Task: estimate the r2SCAN meta-GGA result for Ag3SBr in Fmm2.
Answer: relative energy vs. the R3 polymorph 3.10 meV atom⁻¹

Task: estimate the optB88-vdW result for zinc-blende Si0.5Ge0.5.
Answer: relative energy vs. the R3 polymorph -139.3 meV atom⁻¹, Voigt–Reuss–Hill shear modulus 55.94 GPa, Hill-averaged Young's modulus 132.9 GPa, Poisson's ratio (Voigt–Reuss–Hill average) 0.188 and Vickers hardness predicted by an empirical model 8.447 GPa

Task: estimate the PET-OMat-S (machine-learned potential) result for TiW in Pm-3m.
Answer: relative energy vs. the R3 polymorph 45.28 meV atom⁻¹